First-principles data

Gd2OsO7 (No. 63) was studied in r²SCAN, where its density-of-states mass of the holes equals 2.66 mₑ, its holes' distance to the next band at their edge equals 0.32 eV, its holes' least distance to the next band, among the states near their edge equals 0.20 eV and its distance from the holes' edge to the other spin's equals 0.00 eV.